DFT results

InGaZnO<sub>4</sub> in a low-density amorphous state at 5.24 g/cm³, O atom (bonded to 2 In and 2 Zn at 2.03 to 2.30 Å), pristine structure from quench run 2 / LAK on r2SCAN geometries (remark: such values missed their lab check; a learned potential made the glass; the sign means little, as η is near 1) / C_Q(¹⁷O) -1.91 MHz